{"compound": "Al4InBP6", "space_group": "P3m1, trigonal", "method": "HLE17", "hole mass (harmonic mean over directions) [m_e]": 0.360}
{"compound": "MgHg2BeTe4", "space_group": "I-4, tetragonal", "method": "DFT (PBEsol)", "hole mass (harmonic mean over directions) [m_e]": 0.196, "shear modulus (Hill average) [GPa]": 17.23, "Young's modulus (Hill average) [GPa]": 45.73, "elastic constant C11 [GPa]": 57.80, "elastic constant C12 [GPa]": 36.62}